Compound, Space group, Functional, Remark, Result, experiment
Tl4NpSe4, C2/m, HSE, -, calculated direct gap Eg^dir 1.69 eV, -
Sr4SbNTe, Cmcm, r2SCAN+rVV10, -, calculated direct gap Eg^dir 0.84 eV; bandgap calculated with spin–orbit coupling (SOC) 0.66 eV, -
C16H19NO3S, "P1, No. 1", r2SCAN+rVV10, -, calculated direct gap Eg^dir 2.76 eV, -
BiF6LiRb2, "Fm-3m, No. 225", r²SCAN, -, calculated direct gap Eg^dir 5.86 eV; bandgap calculated with spin–orbit coupling (SOC) 4.20 eV, -
AsGeNaO5, "C2/c, No. 15", HSE, -, calculated direct gap Eg^dir 4.39 eV; bandgap calculated with spin–orbit coupling (SOC) 4.35 eV, -
Na2Pb2Se6U, "C2/m, No. 12", HSE, -, calculated direct gap Eg^dir 1.64 eV; bandgap calculated with spin–orbit coupling (SOC) 1.40 eV; calculated direct band gap with SOC 1.40 eV, -
FeNa4O4, "P-1, No. 2", HSE, -, calculated direct gap Eg^dir 2.49 eV, -
KLi3Np2S6, C2/m, HSE, -, calculated direct gap Eg^dir 2.22 eV, -
Tl(SO4)(OH), P1, HSE, -, calculated direct gap Eg^dir 3.14 eV; bandgap calculated with spin–orbit coupling (SOC) 3.14 eV; calculated direct band gap with SOC 3.14 eV, -
beta-BrHfN, -, HSE, -, calculated direct gap Eg^dir 3.49 eV; bandgap calculated with spin–orbit coupling (SOC) 2.76 eV; calculated direct band gap with SOC 3.47 eV, -
C7H4BClF3KO, P21/c, HSE, -, calculated direct gap Eg^dir 4.21 eV; bandgap calculated with spin–orbit coupling (SOC) 4.21 eV, -
Na8P4Zr, "Fd-3m, No. 227", HSE, -, calculated direct gap Eg^dir 2.12 eV; bandgap calculated with spin–orbit coupling (SOC) 2.11 eV, -
C30H20Cu4N2O16, "P-1, No. 2", HSE, -, calculated direct gap Eg^dir 3.42 eV, -
O8Sn3Ti, "Immm, No. 71", HSE, -, calculated direct gap Eg^dir 3.76 eV; bandgap calculated with spin–orbit coupling (SOC) 3.76 eV; calculated direct band gap with SOC 3.76 eV, -
Mg2ZnTeO6, R3, HSE, -, calculated direct gap Eg^dir 4.31 eV; bandgap calculated with spin–orbit coupling (SOC) 4.17 eV; calculated direct band gap with SOC 4.31 eV, -
Br10OTa2Te4, "P-1, No. 2", HSE, -, calculated direct gap Eg^dir 1.46 eV; bandgap calculated with spin–orbit coupling (SOC) 1.35 eV; calculated direct band gap with SOC 1.50 eV, -
GdHO, "F-43m, No. 216", HSE, -, calculated direct gap Eg^dir 4.88 eV, -
ErPrRb2Te4, "P2/m, No. 10", HSE, 4f levels left out, calculated direct gap Eg^dir 1.89 eV; bandgap calculated with spin–orbit coupling (SOC) 1.59 eV; calculated direct band gap with SOC 1.59 eV, -
C16H32Cl2Ga2N2O2, "P-1, No. 2", HSE, -, calculated direct gap Eg^dir 4.00 eV; bandgap calculated with spin–orbit coupling (SOC) 3.89 eV, -
ClH3Sr2, "P-3m1, No. 164", HSE, -, calculated direct gap Eg^dir 3.03 eV; bandgap calculated with spin–orbit coupling (SOC) 2.98 eV, -
Cs6OS2, "P21/c, No. 14", r2SCAN+rVV10, -, calculated direct gap Eg^dir 2.46 eV, -
BrFeO5Te2, "P21/c, No. 14", HSE, -, calculated direct gap Eg^dir 2.91 eV; bandgap calculated with spin–orbit coupling (SOC) 2.85 eV, -
GdYBr6, C2, HSE, -, calculated direct gap Eg^dir 4.72 eV, -
InSb9Sr11, "Iba2, No. 45", HSE, -, calculated direct gap Eg^dir 1.48 eV; bandgap calculated with spin–orbit coupling (SOC) 1.28 eV; calculated direct band gap with SOC 1.37 eV, -
BiBr6CuK, "C2, No. 5", HSE, -, calculated direct gap Eg^dir 1.98 eV, -
Sr2Cr2O7, C2/m, HSE, -, calculated direct gap Eg^dir 2.24 eV, -
NSbSe, "P21/c, No. 14", HSE, -, calculated direct gap Eg^dir 2.13 eV; bandgap calculated with spin–orbit coupling (SOC) 1.69 eV; calculated direct band gap with SOC 2.10 eV, -
GeMgNiO4, "Imma, No. 74", HSE, -, calculated direct gap Eg^dir 3.62 eV, -
KSeH, P21/m, HSE, -, calculated direct gap Eg^dir 3.80 eV; bandgap calculated with spin–orbit coupling (SOC) 3.68 eV; calculated direct band gap with SOC 3.68 eV, -
tetragonal OPd, -, HSE, -, calculated direct gap Eg^dir 0.90 eV; bandgap calculated with spin–orbit coupling (SOC) 0.84 eV; calculated direct band gap with SOC 0.84 eV, "band gap = 1.0 eV, optical gap = 0.8 eV (298 K, Kramers-Kronig analysis)"
BiCl6In2Na, "P21/c, No. 14", r2SCAN+rVV10, -, calculated direct gap Eg^dir 3.17 eV; bandgap calculated with spin–orbit coupling (SOC) 2.21 eV, -
CaCr2O8Y, "F222, No. 22", HSE, -, calculated direct gap Eg^dir 1.81 eV, -